| crystal | symmetry | theory | result |
|---|---|---|---|
| FrLiMgTe2 | I-4m2, #119 | r2SCAN+rVV10 | conduction-band density-of-states effective mass 0.39 m_e; conduction-band effective DOS at 300 K 6.1e+18 per cm³; E_CB2 − E_CB1 0.45 eV; effective mass of a hole (m*h) 2.0 m_e; hole DOS effective mass 5.7 m_e; hole effective density of states (Nv) at 300 K 3.5e+20 per cm³ |
| LaMg7 | P-6m2, #187 | DFT-r2SCAN | σ_abs/V for a small spherical nanoparticle in water at λ = 400–700 nm 15 μm²/μm³; σ_abs/V for a small spherical nanoparticle in water at λ = 700–1350 nm 2.8 μm²/μm³ |
| W2CrIr9 | P4/mmm, #123 | DFT-r2SCAN | mean Bader charge on tungsten atoms 1.37 e; mean Bader charge on chromium atoms 1.13 e; mean Bader charge on iridium atoms -0.43 e |
| Ca5GeSe6 | C2/m | r2SCAN+rVV10 | ΔHf -1.95 eV per atom |